bixbyite In2O3 [Ia-3], (Mo_{In}–F_{i}) defect complex, charge +1, spin 1/2, on the In site with 6 O at a mean 2.19 Å, about C1 symmetry, nucleus: In with 6 O at 2.12 to 2.25 Å, 3.37 Å from the atom with the most spin
functional: PBEsol on HSE06 geometries
e²Qq/h of ¹¹⁵In: 126 MHz
∫(ρ↑ − ρ↓) dV over the atom's Voronoi cell: 0.006 electrons